DFT results

According to optB88-vdW//rev-vdW-DF2, Ru(Me-amd)2(CO)2 adsorbed on Ru(10-15) precovered with 5.9 Si per nm² (1.69 nm² cell, Me-amd: N,N'-dimethylacetamidinate) (remark: the same calculation in rev-vdW-DF2 missed its lab check on clean surfaces; an adsorbed state may be short-lived) has an adsorption energy, with more negative values meaning stronger binding of -2.69 eV.
At the rev-vdW-DF2 level, CO adsorbed on Ni-terminated δ-Ni2Si(100) (axes b < a < c) precovered with 15.3 Si per nm² (1.05 nm² cell) (remark: this method missed its lab check on clean surfaces; the surface itself rearranges) shows an adsorption energy, with more negative values meaning stronger binding of -0.70 eV and an adsorption energy relative to that on the clean surface (positive = destabilized) of 1.14 eV.